Simulation summary

According to DFT (PBEsol), Zr₂TiC (#194) has a heat of formation of -0.40 eV atom⁻¹.
At the LDA (VWN) level, SnGeSTe (#160) shows a reciprocal of the direction-averaged inverse hole effective mass of 0.164 m_e.